## bare cubic TaN(100), distorted, surface Ta atom (bonded to 5 N, and to N and Si of the adsorbate; 0.4 Å below the adsorbate-free surface's top heavy atom) beside reacted SiH3(NiPr2) (split into C6H16NSi (on N and Ta) and H (on Ta)), coverage 0.65 per nm²
RPBE ΔSCF on r²SCAN+rVV10 geometries results
remark: its lab check passed, but had no case like this; the thin slab distorts; the surface is metastable, as it has a lower form; the slab is probably too thin, so it may be 0.4 eV off; its calibration, in a metal, may not carry over; other products may be lower
core-level Ta 4f7/2 binding energy (from the Fermi level, calibrated to one measured line): 23.83 eV